First-principles data

Crystal & Symmetry & Method & Result \\
\hline
Pb2SrCaTe4 & P2/m & r2SCAN & mean bond length at the Pb site for 6-fold coordination 3.287 Å \\
RuBiPb & Fdd2, no. 43 & r2SCAN & mean bond length at the Pb site for 6-fold coordination 3.037 Å \\
Pb$_5$Se$_5$S & C2/m, no. 12 & r2SCAN & mean bond length at the Pb site for 6-fold coordination 2.994 Å \\
Sn3Pb3O8 & Pm & r2SCAN & mean bond length at the Pb site for 6-fold coordination 2.376 Å; mean bond length at the Sn site for 6-fold coordination 2.648 Å \\
Pb$_3$GeO$_8$ & P2, no. 3 & r2SCAN & mean bond length at the Pb site for 6-fold coordination 2.181 Å; mean bond length at the Ge site for 6-fold coordination 1.931 Å \\
Ir$_4$Sn$_3$Pb & Imm2, no. 44 & r2SCAN & mean bond length at the Pb site for 6-fold coordination 2.772 Å \\